1. BaAl₄(101) (I4/mmm, #139), terminated by Al over Al and Al: r2SCAN WF 4.44 eV